Computed values

| Crystal | Case | Theory | Remark | Result |
|---|---|---|---|---|
| isolated Co adatom on Ta(110) whose top layer contains Ge at a fraction of 1/4 | - | RPBE | the same calculation in r2SCAN+rVV10 missed its lab check on metal adatoms; a lower site may have been missed; the adatom is metastable, as it's lower once it enters or rearranges the surface; the clean slab's structure differs between functionals; the added element's arrangement is assumed | adatom adsorption energy E_ads (gas-phase atom as zero, negative if bound) -4.268 eV |
| bare Cu(100) surface | O atom (bonded to O, and to 2 Cu of the surface; one of 2 alike) of intact adsorbed O2, adsorption density 0.99 nm⁻² | r2SCAN ΔSCF on r2SCAN+rVV10 geometries | not checked against measurements | XPS chemical shift of O 1s vs. O bonded to 2 H in H₂O(g) (adsorbate-free surface work function added) -4.88 eV; O 1s binding-energy shift excluding final-state relaxation, with the pre-adsorption surface work function added (reference: O bonded to 2 H in gas-phase H₂O) 1.23 eV; final-state (FS) term of the O 1s CLS (ref. O bound to 2 H in H₂O gas, adsorbate-free surface WF added) -6.11 eV |